* c-silicon, N$_{Si}$–Se$_{Si}$, defect charge 0, electron spin 1/2, point symmetry close to C_3v: HSE06 hybrid DFT (remark: the cell is far too small for this state; sensitive to the k-mesh) net spin on all the N atoms 0.02 electrons, net spin on all the Se atoms 0.03 electrons, net spin on all the Si atoms 0.96 electrons